First-principles data

[optB88-vdW] PdPt2TeS4Se (space group P1, no. 1): electronic DOS in a window of about ±0.4 eV centered on the Fermi energy = 0.301 states/eV per atom
[LDA] LuSc2Co3C6 (space group C2, no. 5): electronic DOS in a window of about ±0.4 eV centered on the Fermi energy = 0.435 states/eV per atom
[AM05] SrMg2Cu2 (space group Fmmm, no. 69): electronic DOS in a window of about ±0.4 eV centered on the Fermi energy = 0.530 states/eV per atom
[BEEF-vdW] InGeGaTe3 (space group Fmm2): electronic DOS in a window of about ±0.4 eV centered on the Fermi energy = 0.391 states/eV per atom
[rMS-RPBEl] IrInO4 (space group I41md): electronic DOS in a window of about ±0.4 eV centered on the Fermi energy = 0.556 states/eV per atom
[r²SCAN] Fe6Al3VSi2 (space group Cmmm, no. 65), uniaxial [001] strain of +1.6%, laterally clamped: electronic DOS in a window of about ±0.4 eV centered on the Fermi energy = 0.710 states/eV per atom, energy relative to the unstrained structure = 3.315 meV atom⁻¹, uniaxial tensile stress (negative in compression) = 6.052 GPa
[AM05] Sn4GeSe6 (space group C2/m): electronic DOS in a window of about ±0.4 eV centered on the Fermi energy = 0.405 states/eV per atom
[LDA] Nb5W (space group Cmmm, no. 65): electronic DOS in a window of about ±0.4 eV centered on the Fermi energy = 1.230 states/eV per atom